Compound, Symmetry, Case, Functional, Remark, Surface energy [J/m^2]
tetragonal Y5NiAu4, "P4/mmm, no. 123", "(101)-oriented surface, 13.8 Å film", HISS, doubtful: it includes the strain energy of another functional's geometry, 1.2